First-principles data

interfacial N dangling bond backed by three Ga, with H added, in Si3N4 on the polar faces of GaN, 1.1 Å into the GaN from interface 2, the N face, (000-1), of GaN against Si3N4
functional: r2SCAN meta-GGA
remark: one site in one model; a lower structure may be missing; not checked against measurements
E_b (>0 bound) vs. interstitial H at 4.9 Å in GaN, E_F = E_VBM(GaN): 1.69 eV
binding energy of H (positive for bound) referenced to the H interstitial 4.9 Å deep in GaN, E_F at midgap of GaN: 2.59 eV
ΔE_b (positive if bound) with respect to H_i 4.9 Å deep in the GaN, E_F = E_CBM(GaN): 2.59 eV